- low-density amorphous structure of InGaZnO₄ at 5.24 grams per cubic centimetre, O atom (bonded to 1 Ga and 2 Zn; 2.98 Å from the defect) at an O vacancy holding one H (charge -1; as H on metal; the missing O was bonded to 2 Ga and 1 Zn; nearest metals Ga at 1.7 Å, Ga at 1.8 Å, Zn at 3.1 Å, Zn at 3.3 Å and In at 3.4 Å): r2SCAN meta-GGA (remark: such values missed their lab check; a learned potential made the glass; metals trap two of the electrons, and in HSE06 such forms are almost never as stable as charge +1) quadrupole coupling C_Q of ¹⁷O 4.66 MHz, field-gradient asymmetry η 0.50